DFT results

At the HSE06 level, a neutral aluminum vacancy in ZrRhAl2 in No. 123 (32-atom cell, μi = μi(pure element)) (remark: doubtful: it includes the strain energy of another functional's geometry) shows a defect formation energy of 3.1 eV.

At the AM05 level, a neutral Pt vacancy (site 2 of 3) in Yb3Pt4 in R-3 (28-atom cell, Yb-rich) (remark: doubtful: it includes the strain energy of another functional's geometry) shows a defect formation energy of -0.5 eV.